Pd3Pt3Cu4 in P2/c, 2 + 2 superlattice by r²SCAN+D3(BJ)-ATM -> calculated bandgap energy 0.00 eV
monoclinic Ag1 Cu2 Pt1 in P2/c, #13, 2 + 2 superlattice by r²SCAN -> average DOS within approximately ±0.4 eV of the Fermi level 0.355 states/eV per atom